Calculated properties

According to DFT-PBE, V<sub>2</sub>CrC<sub>3</sub> (P6<sub>3</sub>/mmc, hexagonal) has a shear modulus μ of 227 GPa and a modulus of elasticity of 548 GPa.

According to DFT (r2SCAN), Sr<sub>3</sub>MoO<sub>6</sub> (R-3, rhombohedral) has a net magnetic moment μ of 0.00 μ_B/atom.

According to DFT (r2SCAN), BaAlGeBi (I4/mmm, tetragonal) has a volume per atom of 29.4 Å^3/atom.

At the r2SCAN+U level, NbVO<sub>3</sub>(OH) (Cc, monoclinic) shows a crystallographic density D<sub>x</sub> of 4.82 g/cm^3 and an energy above the convex hull of competing phases of 42 meV per atom.